Computed values

Compound  Symmetry  Theory  Ratio of absorption cross-section to particle volume for a small sphere suspended in water at wavelengths of 400 to 700 nm [μm²/μm³]  Ratio of absorption cross-section to particle volume for a small sphere suspended in water at wavelengths of 700 to 1350 nm [μm²/μm³]
tetragonal ordered SrMg0.2Zn0.8  No. 123  r²SCAN  38  7.5
orthorhombic Pd5Au6Bi  No. 71  r²SCAN  20  4.0
tetragonal BaZrIr  No. 129  r²SCAN  15  7.9
orthorhombic Pd3InSb2  No. 63  r²SCAN  21  4.8